Computed values

crystal	case	method	remark	result
Si(111) whose top-layer Si atoms each carry one H	etch step (*Si)Ge(OH)3 + H2O(g) → *SiH + Ge(OH)4(g) (H2O breaking the last Ge-Si back bond), lateral cell area of 1.15 nm²	transition-state theory on rev-vdW-DF2//r2SCAN+rVV10	r2SCAN+rVV10 missed its lab check on barriers	log10 of the rate in s⁻¹ at which a free site reacts over the barrier with the gas at 1 Torr, 25 °C -23.7; log10 of the rate in s⁻¹ at which a free site reacts over the barrier with the gas at 1 Torr, 250 °C -12.9; log10 of the rate in s⁻¹ at which a free site reacts over the barrier with the gas at 1 Torr, 600 °C -7.0; log10 of the unimolecular rate constant in s⁻¹ at 25 °C, adsorbed state to transition state -20.0; log10 of the unimolecular rate constant in s⁻¹ at 250 °C, adsorbed state to transition state -6.4; log10 of the unimolecular rate constant in s⁻¹ at 600 °C, adsorbed state to transition state 0.8
α-cristobalite SiO2(101) surface with 4.9 single silanols/nm²	etch step (*O)3GeF + HCl(g) → (*O)2GeClF + *OH (HCl breaking the Ge-O back bond; Ge in place of the reacting Si atom), periodic slab with a lateral area of 1.63 nm²	transition-state theory on HSE06-D3(BJ)//r2SCAN+rVV10 with a ωB97M-V cluster correction	r2SCAN+rVV10 missed its lab check on barriers	log base 10 of the number of barrier crossings per second per open site from the gas at 25 °C and 1 Torr -10.3; log base 10 of the number of barrier crossings per second per open site from the gas at 250 °C and 1 Torr -4.8; log base 10 of the number of barrier crossings per second per open site from the gas at 600 °C and 1 Torr -1.9; common logarithm of the rate coefficient in s⁻¹ for crossing the barrier from the adsorbed state at 25 °C -5.3; common logarithm of the rate coefficient in s⁻¹ for crossing the barrier from the adsorbed state at 250 °C 1.9; common logarithm of the rate coefficient in s⁻¹ for crossing the barrier from the adsorbed state at 600 °C 5.6